We ran HSE06 hybrid DFT on LuScSiGeO7 (P1) (remark: doubtful: it includes the strain energy of another functional's geometry) and found that its mixing enthalpy with respect to C2 LuScSi$_2$O$_7$ and C2 LuScGe$_2$O$_7$ is 5.814 meV atom⁻¹.